First-principles data

crystal, symmetry, functional, energy of formation [eV/atom]
ordered GaP₀.₂₅Sb₀.₇₅, Amm2, PET-OMAD-S (machine-learned potential), -0.15